Formula; Space group; Functional; Remark; Energy of mixing from InN and InP in the P63mc structure [meV/atom]
In2PN; Pmc21; SCAN; doubtful: it includes the strain energy of another functional's geometry; 104.5